Compound, Space group, Case, Functional, Remark, Calculated band gap Eg [eV]
Mn2Co3Al, Cmmm, -, HISS, -, 0.00
La3ZnAl3Si2, P-62m, "(10-10) facet, d_slab = 18.7 Å", mBEEF, -, 0.00
Au4CuGa2, Pbam, "(1 1 0) facet, d_slab = 10.9 Å", BEEF-vdW, -, 0.00
MgCu2SiS2TeSe, Cm, -, HSE06, -, 2.03
Ca2MgO3, Immm, "(1 0 0) facet, d_slab = 9.7 Å", HSE03, -, 3.02
WMoSi2C4, P3m1, "(11-20) facet, d_slab = 7.7 Å", optB88-vdW, doubtful: the gap is so narrow that the bands may be crossed or inverted, 0.13
Zr2SeTe2S, Cm, -, HSE06+D3(BJ), -, 0.42
LaRhGa, P63/mmc, -, HSE06, -, 0.00
InRhO3, Pnma, -, HSE03, -, 1.97
Pb4S3Se, P21/m, -, LDA, -, 0.25
Mg8Bi, I4/mmm, "(1 0 0) facet, d_slab = 14.6 Å", HSE06, -, 0.00
Y3Ni2Si2, Immm, "(010) surface, 10.1 Å film", LDA, -, 0.00
Ta2AlO6, P42/mnm, "(0 0 1) facet, d_slab = 4.5 Å", optB88-vdW, "doubtful: a missing or small moment may come from starting with too little spin, or none", 0.00
FrGaSSe, P-1, -, HSE06, -, 3.55
AgAl, P21/m, "(0 0 1) facet, d_slab = 19.9 Å", HSE06, -, 0.00
CaYPt4Sn2, P-6m2, "(11-20) surface, 4.5 Å film", r2SCAN+SOC, -, 0.00
Ti6Al2P, P-62m, -, PBEsol, -, 0.00
MnPt2Zn8, Immm, "(0 0 1) facet, d_slab = 10.5 Å", PBEsol, not the ground state, 0.00
MgHfBi, P4/nmm, "(1 0 0) facet, d_slab = 8.7 Å", HISS+SOC, -, 0.00
Ba2Zn2SiSn, P-6m2, "(11-20) facet, d_slab = 4.5 Å", HSE06, -, 0.88
CsKZn2SbP, C2/m, -, HSE06, -, 1.07
Pt3Ni, I4/mmm, "(100) surface, 5.7 Å film", HSE06, -, 0.00
Sc5NiAg4, -, "(110) film, thickness ≈ 9 Å, indices referred to the ordered cell", HSE06, -, 0.00
RbK4F5, -, "(110) film, approximately 11 Å thick, {321} in cubic notation, with cesium replacing the outermost potassium", PBEsol, -, 4.34